Simulation summary

DFT (PBEsol) run on tetragonal intermetallic MoNi8 (I4/mmm) finished: a-axis length = 7.435 Å, lattice constant c = 3.524 Å, mass per unit volume = 9.640 g/cm3, mean NN distance = 2.472 Å, min. internuclear distance = 2.467 Å
HSE06 hybrid DFT run on monoclinic intermetallic MgAg3ZnGa (P2_1/m), neutral Ag-on-Zn antisite, 36 atoms per supercell, pure elements as reference (remark: doubtful: it includes the strain energy of another functional's geometry) finished: formation energy E_f = 0.03 eV